DFT results

α-cristobalite SiO2(101) with 4.9 F per nm², C atom (bonded to H and 2 C; one of 3 alike) of intact adsorbed pyridine, coverage 0.61 per nm²
functional: HSE06 ΔSCF on r²SCAN+rVV10 geometries
remark: not checked against measurements
C 1s core-electron binding-energy shift relative to C bonded to H and 2 C in pyridine vapor, mean over 3 such atoms: 0.89 eV

adsorbate-free wurtzite-type ZnO(101̄0), C atom (in C5H7O2; bonded to H and 2 C) of reacted acetylacetone (enol) (split into C5H7O2 (on Zn) and H (on O)), adsorbed at an areal density of 0.75/nm²
functional: r²SCAN ΔSCF on r²SCAN+rVV10 geometries
remark: not checked against measurements; other products may be lower
C 1s CLS vs. gaseous acetylacetone (C site bonded to H and 2 C): -0.73 eV
initial-state part of the C 1s shift (relative to C bonded to H and 2 C in gaseous Hacac): 0.56 eV
final-state (screening) part of the C 1s shift (relative to C bonded to H and 2 C in gaseous Hacac): -1.29 eV

4H-carborundum, titanium-on-silicon substitution adjacent to carbon on the silicon site, 4H polytype, charge 0, on the Si site with 4 C at 1.88 to 1.89 Å, atom: C with 3 Si at 1.86 Å and 1 Ti at 2.02 Å, 2.0 Å from the defect
functional: r²SCAN ΔSCF
remark: such values missed their lab check
ΔE_B(C 1s) relative to the same site in the perfect lattice: -0.54 eV
ΔE_B(C 1s) relative to the perfect-crystal C site average: -0.57 eV
initial-state C 1s binding-energy shift with respect to the corresponding site in the pristine crystal: -0.40 eV
ΔE_B(C 1s) due to final-state effects (vs. the same site in the pristine host): -0.14 eV

bare RuAl (110) substrate, C atom (bonded to H and 2 C, and to Ru of the surface; one of 5 alike) of intact adsorbed NiCp2, adsorbed at an areal density of 1.00/nm²
functional: RPBE ΔSCF on r²SCAN+rVV10 geometries
remark: not checked against measurements; partly dissociated, with a bond stretched by over 18%
work-function-corrected C 1s binding energy shift vs. C with 4 bonded H neighbours in CH₄ vapour (Φ of the adsorbate-free surface added): -2.24 eV

bare α-Al2O3(0001), C atom (bonded to 3 H and Al, and to Al of the surface) of intact adsorbed AlMeCl2, coverage 0.73 per nm²
functional: r²SCAN ΔSCF on r²SCAN+rVV10 geometries
remark: not checked against measurements
core-level C 1s binding-energy shift (relative to C bonded to 3 H and Al in gaseous AlMeCl2): -0.81 eV
initial-state part of the C 1s shift (relative to C bonded to 3 H and Al in gaseous AlMeCl2): 0.21 eV
final-state (screening) part of the C 1s shift (relative to C bonded to 3 H and Al in gaseous AlMeCl2): -1.02 eV

distorted form of the adsorbate-free c-TaN(100) surface, C atom (bonded to 3 C) of intact adsorbed Ru(EtCp)2, adsorbed at an areal density of 0.65/nm²
functional: PBEsol ΔSCF on r²SCAN+rVV10 geometries
remark: not checked against measurements; the thin slab distorts; the surface is metastable, as it has a lower form; a lower magnetic state wasn't used; partly dissociated, with a bond stretched by over 18%; the slab is probably too thin, so it may be 0.4 eV off; a bond of the surface opens
core-level C 1s binding-energy shift (relative to C bonded to 3 C and Ru in gaseous Ru(EtCp)2, after adding the adsorbate-free surface's work function): -2.36 eV

hydroxylated anatase TiO₂(001) surface (4.7 terminal OH/nm²), C atom (bonded to 3 H and C) of intact adsorbed Si(nPr)Cl3, adsorbed at an areal density of 0.78/nm²
functional: HSE06 ΔSCF on r²SCAN+rVV10 geometries
remark: not checked against measurements; the real surface's full reconstruction is left out
core-level C 1s binding-energy shift (relative to C bonded to 3 H and C in gaseous Si(nPr)Cl3): -0.95 eV

clean monoclinic ZrO₂(1̄11) surface, C atom (bonded to 3 H and N; C-N 1.47 Å; one of 9 alike) of intact adsorbed Ta(NMe2)5, adsorbed at an areal density of 0.75/nm²
functional: HSE06 ΔSCF on r²SCAN+rVV10 geometries
remark: not checked against measurements; partly dissociated, with a bond stretched by over 18%
ΔE_B(C 1s) relative to C bonded to 3 H and N in the free Ta(NMe2)5 molecule: -0.33 eV

bare β-Si3N4(10-10), C atom (in C2H3O2; bonded to 2 O and C) of reacted acetic acid (split into C2H3O2 (on Si) and H (on N)), coverage 0.76 per nm²
functional: HSE06 ΔSCF on r²SCAN+rVV10 geometries
remark: not checked against measurements; other products may be lower; less sure, as electrons probably drifted into a level that the hole pulls down
C 1s CLS vs. the C site with 2 O and one C as bonded neighbors in gas-phase AcOH: -0.07 eV

bare Si0.5Ge0.5(100), with buckled dimers (p(2×2)), C atom (in CH3AlCl; bonded to 3 H and Al) of reacted AlMe2Cl (split into CH3AlCl (on Ge and Si) and CH3 (on Si)), coverage 0.82 per nm²
functional: HSE06 ΔSCF on r²SCAN+rVV10 geometries
remark: not checked against measurements; one random arrangement of the alloy; other products may be lower
C 1s core-level shift (CLS) referenced to C coordinated by 3 H and Al in the free AlMe2Cl molecule: -1.06 eV

TiN(111), with a full layer of NH in the places of the next N, C atom (in C2H6Ga; bonded to 3 H and Ga; one of 2 alike) of the adsorbed product of the step N-H* + GaMe3 → N-GaMe2* + CH4, coverage 1.08 per nm²
functional: r²SCAN ΔSCF on r²SCAN+rVV10 geometries
remark: not checked against measurements; an idealized termination; the product may have lower forms; the hole is probably overscreened in this small cell
ΔBE(C 1s) vs. C bonded to 3 H and Ga in GaMe3(g) (adsorbate-free surface work function added): -2.67 eV
final-state (screening) part of the C 1s shift (relative to C bonded to 3 H and Ga in gaseous GaMe3, after adding the adsorbate-free surface's work function): -1.70 eV

clean monoclinic HfO₂(1̄11) surface, C atom (in C9H24HfN3; bonded to 3 H and N; C-N 1.46 Å) of the adsorbed product of the step Hf(NEtMe)4 → Hf(NEtMe)3* + NEtMe*, adsorbed at an areal density of 0.76/nm²
functional: PBEsol ΔSCF on r²SCAN+rVV10 geometries
remark: not checked against measurements; the product may have lower forms
C 1s core-level shift (CLS) vs. C bonded to 3 H and N in gas-phase TEMAH, averaged over 4 such atoms: -0.32 eV

cubic diamond (carbon), substitutional beryllium adjacent to substitutional beryllium, charge -2, atom: C with 3 C at 1.51 to 1.53 Å and 1 Be at 1.60 Å, 1.6 Å from the defect
functional: r²SCAN ΔSCF
remark: such values missed their lab check; one k-point can split like atoms by about 0.3 eV
C 1s XPS chemical shift relative to the defect-free host: -3.69 eV
C 1s BE shift due to initial-state effects, relative to the perfect lattice: -3.76 eV
final-state contribution to the C 1s core-level shift relative to the perfect crystal: 0.07 eV

bare GaN (101̄0) substrate, C atom (bonded to 3 H and Al; one of 2 alike) of intact adsorbed AlMe2Cl, adsorbed at an areal density of 1.01/nm²
functional: r²SCAN ΔSCF on r²SCAN+rVV10 geometries
remark: not checked against measurements; at best metastable, as a reacted form is lower
C 1s core-level shift (CLS) referenced to C coordinated by 3 H and Al in the free AlMe2Cl molecule: -2.08 eV
ground-state (initial-state) contribution to the C 1s CLS relative to C bonded to 3 H and Al in gas-phase AlMe2Cl: -0.67 eV
final-state (screening) contribution to the C 1s core-level shift relative to C bonded to 3 H and Al in gaseous AlMe2Cl: -1.41 eV

adsorbate-free Ru(0001), C atom (in CH3; bonded to 3 H, and to 3 Ru of the surface) of reacted AlMe2(OiPr) (split into C4H10AlO (on Ru) and CH3 (on Ru)), adsorbed at an areal density of 0.99/nm²
functional: r²SCAN ΔSCF on r²SCAN+rVV10 geometries
remark: not checked against measurements; other products may be lower
C 1s core-level shift vs. C bonded to 3 H and Al in gaseous AlMe2(OiPr) (adsorbate-free surface work function added): -0.38 eV

adsorbate-free Co(0001), C atom (in C7H10Pt; bonded to H and 2 C, and to 2 Co of the surface) of reacted Pt(MeCp)Me3 (split into C7H10Pt (on Co) and 2 × CH3 (on Co)), adsorbed at an areal density of 1.19/nm²
functional: RPBE ΔSCF on r²SCAN+rVV10 geometries
remark: not checked against measurements; other products may be lower
core-level C 1s binding-energy shift (relative to C bonded to H, 2 C and Pt in gaseous Pt(MeCp)Me3, a mean over 2 such atoms, after adding the adsorbate-free surface's work function): -1.10 eV